First-principles data

Q: What does r²SCAN+rVV10 give for the band of the C-C stretch of CH3 bonded to C (mixed with the N-C stretch of CH3 bonded to N; the higher in wavenumber of 2 such; 2 modes per cell) at the reacting site after the step N-H* + Hf(NEtMe)4 → N-Hf(NEtMe)3* + HNEtMe on (101)-oriented alpha-cristobalite SiO2 with 4.9 surface NH2 sites per nm² (1.6 nm² cell) (remark: such values missed their lab check in r2SCAN+rVV10; one of several forms of this termination; the product may have lower forms)?
A: The harmonic vibrational frequency (intensity-weighted average) is 1022 cm⁻¹.